Computed values

clean (110) surface of molybdenum, surface Mo atom (bonded to 10 Mo, and to Al of the adsorbate; level with the adsorbate-free surface's top heavy atom; one of 2 alike) beside reacted AlCl3 (split into AlCl (on Mo) and 2 × Cl (on Mo)), coverage = 0.89/nm2 by PBEsol ΔSCF on r2SCAN+rVV10 geometries (remark: its lab check passed, but had no case like this; other products may be lower) -> EB(Mo 3d5/2) (EF = 0, calibrated to one experimental line) 227.53 eV, XPS chemical shift of Mo 3d5/2 from the substrate component -0.36 eV